Calculated properties

- RbO3Cl (R3m), on the lattice of RbO3Br: GGA-PBEsol Hill-averaged shear modulus GH 8.87 GPa, polycrystalline Young's modulus (Hill) 22.24 GPa, C11 31.43 GPa, C12 9.74 GPa, C13 10.67 GPa
- C49 TiSi2 (Cmcm, No. 63): r²SCAN density of states N(E) averaged over approximately EF ± 0.2 eV 0.243 states/eV per atom
- BaSrMo2O8 (I-4, No. 82): GGA-PBEsol V/N 15.4 Å³ per atom
- PdHg2 (P4/mmm, No. 123): GGA-PBEsol calculated band gap 0.00 eV
- NiAs-type AuSn: GGA-PBEsol product of resistivity and electron mean free path in the ab plane 10.43 10⁻¹⁶ Ω m², ρ × λ parallel to the c axis 12.01 10⁻¹⁶ Ω m²
- L10 TiGa: GGA-PBE density of states N(E) averaged over approximately EF ± 0.2 eV 0.731 states/eV per atom, mean carrier speed at the Fermi energy 4.135 10⁵ m/s
- TaRhCo2 (P4/mmm, No. 123): r²SCAN ΔEf -0.24 eV atom⁻¹
- ZrAg2Zn (Fm-3m, No. 225): GGA-PBEsol density of states N(E) averaged over approximately EF ± 0.2 eV 0.359 states/eV per atom, mean carrier speed at the Fermi energy 5.748 10⁵ m/s, Hill-averaged shear modulus GH 26.49 GPa, polycrystalline Young's modulus (Hill) 74.21 GPa, C11 135.2 GPa, C12 119.8 GPa
- Ba (I4/mmm, No. 139): GGA-PBE density of states N(E) averaged over approximately EF ± 0.4 eV 1.487 states/eV per atom, energy relative to the body-centred cubic (bcc) structure 0.01 meV atom⁻¹
- AgAu (P4/mmm, No. 123): SCAN (remark: doubtful: it includes the strain energy of another functional's geometry) mixing energy relative to Au and Ag in the Fm-3m structure -92.39 meV atom⁻¹
- hexagonal InN, under biaxial strain of +4.5% in the (0001) plane: PBEsol on HSE06 bands with spin–orbit coupling isotropically averaged electron mobility μe at room temperature 5257 cm²/(V s), average electron mobility μe parallel to the strain plane at room temperature 5794 cm²/(V s), μn (300 K, normal to strain plane) 4183 cm²/(V s), p-type carrier mobility at room temperature (orientational average) 83.60 cm²/(V s), ⟨μh⟩ in the strained plane (300 K) 46.83 cm²/(V s), hole mobility perpendicular to the strained plane at room temperature 157.1 cm²/(V s); vs measured: InN (wurtzite, P63mc): electron mobility = 3200 cm²/(V s) (298 K, low doping); unstrained InN (wurtzite, P63mc): hole mobility = 30 cm²/(V s) (300 K)
- LiLa (P4/mmm): GGA-PBEsol V/N 27.8 Å³ per atom